DFT results

With BEEF-vdW, we obtain for CaMgCu2P2 (space group P-3m1) a N(E) within ~0.4 eV of EF of 0.086 states/eV per atom.
With r²SCAN, we obtain for La_Ba (5-fold site) in Ba5Al5Si (space group P-6m2) (1 in 15) a N(E) within ~0.4 eV of EF of 0.377 states/eV per atom.
Calculations on neutral C_i in Pt6AuIn (space group P4/mmm) (32-atom cell) with GGA-PBEsol yield a N(E) within ~0.4 eV of EF of 0.795 states/eV per atom.
With TM, we obtain for B2 PdAl (space group Pm-3m) a N(E) within ~0.4 eV of EF of 0.343 states/eV per atom.
With GGA-PBEsol, we obtain for neutral Vac_W (next to 4 Mo and 4 W) in W4Mo3 (space group C2/m) (28-atom cell) a N(E) within ~0.4 eV of EF of 0.551 states/eV per atom.
With r2SCAN+D3(BJ), we obtain for In_Sn in VSnS2Se2 (space group P-3m1) (1 in 4) a N(E) within ~0.4 eV of EF of 0.473 states/eV per atom, a spin polarization near the Fermi level of 52.93 %, a total magnetic moment per cell of 3.611 Bohr magnetons and a maximum atom-resolved spin moment of 1.332 Bohr magnetons.
With HSE, we obtain for neutral Vac_In in Y10In3Te3 (space group P-62m) (32-atom cell) a N(E) within ~0.4 eV of EF of 0.661 states/eV per atom.
Calculations on TaSe2 (tantalum diselenide) (space group Cmce) with r2SCAN+D3(BJ) yield a N(E) within ~0.4 eV of EF of 0.635 states/eV per atom.